DFT (r2SCAN) predicts that Ba₂Pt₄AgGe₃ [No. 115] has a Bader partial charge averaged over Ba sites of 1.32 e, a Bader partial charge averaged over Pt sites of -0.89 e, a Bader partial charge averaged over Ag sites of 0.00 e and a Bader partial charge averaged over Ge sites of 0.30 e.
r2SCAN+rVV10 shifted to the HSE06 gap gives Cs2NpO2Cl4 [I4/mmm] an ordinary index n_o at 589 nm (E ⊥ c) of 1.70 and a c-axis refractive index at 589 nm of 1.69.
DFT (r2SCAN) gives epsilon-Cu₁₅Si₄ an Im ε_inter at ħω = 0.5 eV of 119, an Im ε_inter at ħω = 0.75 eV of 77, an Im ε_inter at ħω = 1 eV of 46, an Im ε_inter at ħω = 1.25 eV of 26, an Im ε_inter at ħω = 1.5 eV of 18 and an Im ε_inter at ħω = 2 eV of 16.
DFT (r2SCAN) gives IrAgZn6 [Pmm2] a plasma energy ħω_p of 5.92 eV, a Fermi velocity v_F (rms) of 8.23 ×10⁵ m/s, a ρ_0 × λ of 12.3 ×10⁻¹⁶ Ω m², a lowest free-carrier plasma energy of 4.23 eV, a maximum plasma frequency of 7.73 eV and a product of resistivity and electron mean free path along the most favourable axis of 7.64 ×10⁻¹⁶ Ω m².
DFT (r2SCAN) gives Pd₈In₂As [No. 71] a ρλ product along the least favorable axis of 22.1 ×10⁻¹⁶ Ω m².
DFT (r2SCAN) gives TlCuScS₃ [No. 11] a ρλ product along the least favorable axis of 121 ×10⁻¹⁶ Ω m².
hybrid DFT (HSE06) predicts that Ni₇UO₂(BO₄)₂(BO₃)₂ [No. 58] has a max. abs. magnetic moment per Ni atom (within atomic spheres) of 1.70 μ_B and a max. abs. magnetic moment per O atom (within atomic spheres) of 0.13 μ_B.
DFT (r2SCAN) gives BaPd2In5 [Immm] a CIE L* of 85, a redness (a*) of -1, a CIELAB b* of 6 and a C* value in CIELAB color space of 6.
DFT (r2SCAN) predicts that L12 NbCo3 [Pm-3m] has a free-carrier plasma energy without interband screening of 4.33 eV, an energy of the lowest plasmon mode of 10.11 eV, a solar absorptance α_s (opaque) of 38 %, a visible light transmission (VLT) through a 10 nm film of 8 % and an average imaginary part of the interband relative permittivity (800–2500 nm) of 24.
r2SCAN shifted to the HSE06 gap gives La₃Ga₂AlO₉ [No. 164] a RI (long-wavelength limit) of 2.08, an optical dielectric constant of 4.31, a real refractive index (589 nm) of 2.12, a long-wavelength refractive-index anisotropy of 0.000, a birefringence at 589 nm of 0.000 and an Abbe number (ν_d) of 39.
r2SCAN+rVV10 gives Rb2PtAs2 [Cmcm] a stiffness coefficient c11 of 38.0 GPa, a stiffness coefficient c12 of 17.3 GPa, a stiffness coefficient c13 of 7.6 GPa, a stiffness coefficient c22 of 38.3 GPa, a stiffness coefficient c23 of 24.1 GPa and a stiffness coefficient c33 of 47.3 GPa.
r2SCAN+rVV10 gives Rb₂Sn₂SeS₂ [No. 12] a centroid of the occupied Se 4p PDOS (E_VBM = 0) of -2.40 eV, a S 3p orbital occupancy per atom of 4.9 and a centroid of the occupied S 3p PDOS (E_VBM = 0) of -2.99 eV.
DFT (r2SCAN) gives Ca₂Ir₅SnSi₂ [No. 127] an E_f of -0.68 eV atom⁻¹.
r2SCAN+rVV10 predicts that SrBiAs [No. 63] has a ρ of 6.85 g/cm^3.
r2SCAN shifted to the HSE06 gap gives K2Na2Eu4Nb2O13 [C2/c] a RI (long-wavelength limit) of 1.88, an optical dielectric constant of 3.52, a real refractive index (589 nm) of 1.92, a long-wavelength refractive-index anisotropy of 0.028, a birefringence at 589 nm of 0.038 and an Abbe number (ν_d) of 21.
DFT (r2SCAN) predicts that Y₆Pt₂AsSe₃ [No. 12] has a Bader partial charge averaged over Y sites of 1.80 e, a Bader partial charge averaged over Pt sites of -2.23 e, a Bader partial charge averaged over As sites of -1.88 e and a Bader partial charge averaged over Se sites of -1.49 e.
DFT (r2SCAN) predicts that V₃SiC [No. 63] has an Im ε_inter at ħω = 3 eV of 14 and an Im ε_inter at ħω = 5 eV of 11.
r2SCAN+rVV10 gives NiAs-type ScTe [P63/mmc] a 400–700 nm absorption cross section per volume of a sphere in water in the small-particle limit of 18 μm²/μm³ and a 700–1350 nm absorption cross section per volume of a sphere in water in the small-particle limit of 12 μm²/μm³.
DFT (r2SCAN) gives NaAgCl₃ [No. 167] a volume of 23.6 A^3/atom.
DFT (r2SCAN) predicts that ZnSO4 [I-4] has a K/μ of 1.87, a longitudinal elastic wave velocity (v_l) of 3.28 km s⁻¹, a sound velocity v_T (shear mode) of 1.83 km s⁻¹, a mean sound velocity v_m of 2.04 km s⁻¹, a Θ_D of 246 K and a minimum lattice thermal conductivity κ_min of 0.64 W/(m·K).
DFT (r2SCAN) gives Ni3Se4 [P-1] a nearest-neighbour Ni–Se distance of 2.35 Å.
DFT (r2SCAN) predicts that Lu2Mo3O12 [Pbcn] has a computed minimum direct band gap of 4.42 eV.
r2SCAN+rVV10 predicts that CsCrGeTe₃ [No. 11] has a saturation magnetization of 0.17 T.
r2SCAN+U+rVV10 gives Mn₄(C₂O₄)(PO₄)₂·2H₂O [No. 14] an effective electron mass in the c direction of 28 m0.
r2SCAN+rVV10 predicts that C₆H₆ClN₅ [No. 4] has a shear modulus of 6.0 GPa, a Young's modulus of 16.3 GPa, a transverse contraction ratio of 0.35, a ρ of 1.60 g/cm^3, a K of 16.7 GPa and a universal elastic anisotropy (A_U) of 6.9.
hybrid DFT (HSE06) gives Ag₂Nb₃AsS₆ [No. 38] a computed band gap E_g of 0.00 eV.
hybrid DFT (HSE06) predicts that Hf₃N₄ (hafnium(IV) nitride) [No. 62] has a computed band gap E_g of 1.93 eV. In the lab, Hf3N4 (cubic Th3P4 type, I-43d) shows a band gap of 1.8 eV (nearly direct; spectroscopy combined with theory, soft X-ray spectroscopy).
r2SCAN+rVV10 predicts that AgIn₃P₂Te₂ [No. 115] has an effective mass of conduction electrons within the a–b plane of 0.058 m0 and an effective electron mass in the c direction of 0.082 m0.
DFT (r2SCAN) predicts that Mn₂GaB₂ [No. 65] has a Mn 3d orbital occupancy per atom of 5.8, an occupied Mn 3d band center relative to the Fermi level of -2.71 eV, a Ga 4s orbital occupancy per atom of 1.0, an occupied Ga 4s band center relative to the Fermi level of -8.10 eV, a Ga 4p orbital occupancy per atom of 2.3 and an occupied Ga 4p band center relative to the Fermi level of -4.51 eV.
DFT (r2SCAN) predicts that Sc₂GeTe [No. 194] has a plasma energy ħω_p of 2.09 eV, a Fermi velocity v_F (rms) of 5.15 ×10⁵ m/s, a ρ_0 × λ of 60.0 ×10⁻¹⁶ Ω m², a lowest free-carrier plasma energy of 1.83 eV, a maximum plasma frequency of 2.21 eV and a product of resistivity and electron mean free path along the most favourable axis of 53.1 ×10⁻¹⁶ Ω m².
r2SCAN shifted to the HSE06 gap predicts that Sn2Nb2O7 [C2/m] has a RI (long-wavelength limit) of 2.37, an optical dielectric constant of 5.63, a real refractive index (589 nm) of 2.52, a long-wavelength refractive-index anisotropy of 0.111, a birefringence at 589 nm of 0.144 and a direct absorption edge (α = 1 μm⁻¹) of 2.75 eV.
r2SCAN+rVV10 gives C₆H₁₁N₂O₄P [No. 2] a stiffness coefficient c44 of 8.3 GPa, a stiffness coefficient c55 of 4.3 GPa, a stiffness coefficient c66 of 4.5 GPa, a stiffness coefficient c14 of 1.7 GPa, a stiffness coefficient c15 of 3.9 GPa and a stiffness coefficient c16 of 0.0 GPa.